Simulation summary

orthorhombic AsHfNb [Pnma] was studied in DFT (r2SCAN), where its bulk resistivity times mean free path along the axis where the product is largest equals 25.7 ×10⁻¹⁶ Ω m².

orthorhombic Co5Ni [Cmmm] was studied in DFT (r2SCAN), where its bulk resistivity times mean free path along the axis where the product is largest equals 7.61 ×10⁻¹⁶ Ω m² and its current spin polarisation P equals 56 %.